Simulation summary

crystal & space group & method & Hf 5d PDOS at E$_{F}$ (states/eV/Hf atom) & Ti 3d PDOS at E$_{F}$ (states/eV/Ti atom) & Fe 3d PDOS at E$_{F}$ (states/eV/Fe atom) & Co 3d PDOS at E$_{F}$ (states/eV/Co atom) \\
\hline
HfTiFeCo & F$\bar{4}$3m, cubic & DFT (r2SCAN) & 0.32 & 0.37 & 0.28 & 0.18 \\